Computed values

MACE-MPA-0+D3(BJ) (machine-learned potential) gives Ga_{P}^× (site 3 of 4) in InGa3P2As2 [R3m] (48-atom host supercell, chemical potentials taken from the elemental phases) a defect formation energy of 1.38 eV.
rMS-RPBEl predicts that V_{O}^× (3-fold site) in Sc6ReO12 [R-3] (38-atom host supercell, chemical potentials taken from the elemental phases) (remark: doubtful: it includes the strain energy of another functional's geometry) has a defect formation energy of 3.77 eV.
PBEsol predicts that S_{i}^× in Li2US3 [C2/m] (36-atom host supercell, chemical potentials taken from the elemental phases) has a defect formation energy of 0.76 eV.
BEEF-vdW predicts that a neutral N interstitial in La3RhAl3Ge2 [P31m] (27-atom cell, from the pure elements) (remark: doubtful: it includes the strain energy of another functional's geometry) has a defect formation energy of -0.52 eV.
HSE06 gives Ag_{Au}^× (site 2 of 2) in Au2Ag [Pnma] (24-site supercell, μ_Au at the Au-rich limit) (remark: doubtful: it includes the strain energy of another functional's geometry) a defect formation energy of 0.11 eV.
PET-MAD-S 1.6 (machine-learned potential) gives H_{i}^× in Ba4SbS2 [P2_1/m] (28-atom host supercell, chemical potentials taken from the elemental phases) a defect formation energy of -1.40 eV.
r²SCAN gives V_{B}^× in NpB2 [P6/mmm] (24-site supercell, μ_B at the B-rich limit) a defect formation energy of 2.52 eV.
LDA predicts that V_{Si}^× (site 2 of 4) in TiSi2C3 [Cm] (48-atom host supercell, chemical potentials taken from the elemental phases) (remark: doubtful: it includes the strain energy of another functional's geometry) has a defect formation energy of 5.25 eV.
SevenNet-l3i5 (machine-learned potential) predicts that V_{Zn}^× (site 3 of 3) in MgPd6Zn5 [Cmmm] (36-atom host supercell, chemical potentials taken from the elemental phases) has a defect formation energy of 1.43 eV.
r²SCAN predicts that a neutral Ge vacancy (next to 4 Ge, 1 Nb, 1 Si and 4 W) in NbWGe2Si2 [P4mm] (24-atom cell, from the pure elements) has a defect formation energy of 2.20 eV.
SOGGA gives V_{Ga}^× (site 2 of 5) in Sc3ZrGa12 [P4/mmm] (32-atom host supercell, chemical potentials taken from the elemental phases) (remark: doubtful: it includes the strain energy of another functional's geometry) a defect formation energy of 1.12 eV.
PBEsol predicts that N_{C}^× in Hf4CN3 [P4/mmm] (32-atom host supercell, chemical potentials taken from the elemental phases) has a defect formation energy of -1.61 eV.
HSE06 predicts that V_{Se}^× (next to 4 Pb and 2 Sn) in MgPb2Sn2Se5 [Imm2] (30-atom host supercell, chemical potentials taken from the elemental phases) (remark: doubtful: it includes the strain energy of another functional's geometry) has a defect formation energy of 2.19 eV.
HSE06 predicts that a neutral C-on-N antisite (site 3 of 3) in Hf4Zr2CN5 [C2/m] (36-atom cell, from the pure elements) (remark: doubtful: it includes the strain energy of another functional's geometry) has a defect formation energy of 1.12 eV.
PET-MAD-S 1.6 (machine-learned potential) predicts that V_{Sn}^× in TiNbZnSn [Pmmm] (32-atom host supercell, chemical potentials taken from the elemental phases) has a defect formation energy of 2.70 eV.
PET-OMat-S (machine-learned potential) predicts that Sn_{Sb}^× in Sn2BiSbSe5 [Cm] (36-atom host supercell, chemical potentials taken from the elemental phases) has a defect formation energy of -0.42 eV.